Calculated properties

When the reaction ZrCp2Cl2* + AlI3* → ZrCp2Cl* + AlClI3* on Al-terminated D023-ZrAl3(110) is calculated with RPBE//rev-vdW-DF2 (remark: this method puts whole depositions too far uphill), the reaction energy for separately adsorbed reactants and products is 0.63 eV.
When the etch step (*C)3CH + OH(g) → (*C)3C• + H2O(g) (OH• taking H) on C(111):H diamond surface, one H per top C atom (0.88 nm² cell) is calculated with r2SCAN+rVV10, the ZPE correction to the reaction energy (separated reactants → separated products) is 0.01 eV.
When a 3-atom Ti cluster on bare wurtzite ZnO(10-10) (lowest form found, including any reaction with the surface) is calculated with r2SCAN+rVV10 (remark: this method missed its lab check; may include a change of the surface itself; an atom lies within the surface; it reacts with the surface, and a lower structure may well be missing), the binding energy per atom relative to isolated adatoms (positive = bound) is 0.05 eV and the energy per atom relative to the bulk metal is -2.39 eV.
We ran DLPNO-CCSD(T)/CBS//B3LYP-D4 plus ωB97M-V/SMD solvation on the reaction of aqueous OH⁻ with Si(SiH3)3-Br (a cluster model of Si after halogen etching) that breaks the Si-Br bond (1 further explicit water, etchant at 1 mol/L, direct path with no adduct) (remark: this method missed its lab check; with so few waters the separated reactants lie too high, so the etchant seems too reactive) and found that its Gibbs energy change ΔG for forming the prereaction complex from the separated reactants at 25 °C is 32.9 kJ mol⁻¹ and its relative free energy of the product complex (PC) at 25 °C, with the sum of the isolated reactants set to zero is -114.2 kJ mol⁻¹.
When a P interstitial defect in zinc-blende ZnS is calculated with r2SCAN (remark: the spin is unsure; a lower state may be missing), the P local moment for q = 0 (PAW sphere) is 0.23 μB.
We ran r2SCAN on HSE06 geometries on a vanadium-on-Si substitution in beta-trisilicon tetranitride (charge -1, spin 1, about Cs symmetry, nucleus: Si with 4 N at 1.67 to 1.75 Å, 2.96 Å from the atom with the most spin, mean of 2 alike) (remark: the isotropic part lacks core polarization) and found that its ²⁹Si Fermi contact term is -13.0 MHz and its ²⁹Si anisotropic HFCC A_aniso (A∥ = A_iso + 2A_aniso) is -0.81 MHz.
When a freestanding 0.2 nm (11-20) film of Al3Cu2 (P-3m1) (1 atomic layer) is calculated with RPBE on rescaled r2SCAN geometries, the density of states at the Fermi level is 0.601 states/(eV atom).
When a Br-on-As substitution in indium monoarsenide (charge +2) is calculated with PBEsol, the Br–In distance to the 4 nearest In neighbors is 2.97 Å.
When a freestanding 1.58 nm (010) film of titanium disilicide (Cmcm) (11 atomic layers, both faces Si-terminated and cut 1.99 Å above the next Ti layer) is calculated with r2SCAN, the density of states at the Fermi level is 0.358 states/(eV atom).
When the reaction Hf-O + HF → Hf-F + H-O of one molecule with one Hf-O bond in La2Hf2O7 in non-crystalline form (at one 2.3 Å bond picked as typical, with the attacked Hf bonded to 7 O, and the leaving O to 3 Hf and 2 La at angles of 80°, 93°, 99° and 159° to the bond) is calculated with PBE0-D3(BJ) on r2SCAN+rVV10 geometries (remark: a learned potential made the glass), the calculated Γ-point band gap of the cell before the molecule is introduced is 6.05 eV.
When the reaction AlH3(N(CH3)3)* → AlH3* + N(CH3)3* on Mo(110) precovered with 3.6 N(CH3)2 per nm² (1.12 nm² cell) is calculated with harmonic transition-state theory on r2SCAN+rVV10//rev-vdW-DF2 (remark: the same calculation in rev-vdW-DF2 missed its lab check on clean surfaces' barriers; the layer rearranges into a higher form than its reference, and a lower one may exist; it may split as it lands; no saddle, and the path may rise further; may be too fast, as any rise to the separated fragments isn't counted), the log10 of the forward rate constant in s⁻¹ at 200 °C is -4.2, the log10 of the forward rate constant in s⁻¹ at 300 °C is -0.9 and the log10 of the forward rate constant in s⁻¹ at 400 °C is 1.4.
When the complex formed by an In-on-Hf substitution and a Nb-on-Hf substitution in monoclinic hafnium(IV) oxide (P2_1/c) (net spin 1 μB at charge -1 and 2 μB at charge -2, in a metastable form at charge -1) is calculated with HSE06 + one-dimensional multiphonon theory (remark: the pair isn't bound at some charges; such values missed their lab check badly, and real capture can be far faster), the direct NMP electron capture cross section, 300 K, charge state -1 is 2.6e-17 cm², the direct NMP electron capture cross section, 150 K, charge state -1 is 6.9e-18 cm², the direct NMP electron capture cross section, 450 K, charge state -1 is 4.4e-17 cm², the nonradiative electron capture coefficient at 300 K, direct multiphonon emission, for a center initially in charge state -1 is 2.4e-10 cm³/s and the activation energy of the electron capture cross-section near 300 K, charge state -1 is 0.04 eV.